According to PBEsol+SOC, Mg-site Ag in tetragonal CaGa₂Mg (P4/mmm) (1 of 8 replaced) has a mean density of states in a window of roughly ±0.4 eV centred on EF of 0.336 states/eV per atom.

At the DFT (PBEsol) level, Co-site Zn (13-fold site) in tetragonal Co₄PdTi₅ (P4/mmm) (1 of 16 replaced) shows a mean density of states in a window of roughly ±0.4 eV centred on EF of 1.121 states/eV per atom, a spin polarization near the Fermi level of 12.68 % and a maximum local spin moment of 0.903 μB.

According to DFT (PBEsol), C-site N (next to 1 Si and 3 Ti) in trigonal C₄MoSiTi₂ (P3m1) (1 of 16 replaced) has a mean density of states in a window of roughly ±0.4 eV centred on EF of 0.357 states/eV per atom.

At the rVV10 level, a neutral missing W atom in monoclinic LiO₈W₂Yb (P2/c) (48-site supercell) shows a mean density of states in a window of roughly ±0.4 eV centred on EF of 0.112 states/eV per atom.